Computed values

Y2RuZnC [P4/mmm], -1% biaxial strain in the (100) plane by r²SCAN -> volume 18.7 Å³ per atom